Computed values

monoclinic TiNiAl4 [#13] | r2SCAN+rVV10 (remark: doubtful: it includes the strain energy of another functional's geometry) | relative energy vs. F222 ordering -88.80 meV per atom